- low-density a-InGaZnO4 model with ρ = 4.75 g·cm⁻³, Ga atom (bonded to 4 O; 3.12 Å from the defect) at an O vacancy holding one H (charge -1; as H on metal; the missing O was bonded to 2 In and 1 Ga; nearest metals Ga at 1.9 Å, In at 2.0 Å, In at 2.2 Å, Zn at 3.3 Å and Zn at 3.4 Å): LAK on r2SCAN geometries (remark: such values missed their lab check; a learned potential made the glass; the structure isn't a minimum in HSE06; metals trap two of the electrons, and in HSE06 such forms are almost never as stable as charge +1) NQCC C_Q for Ga-71 -12.6 MHz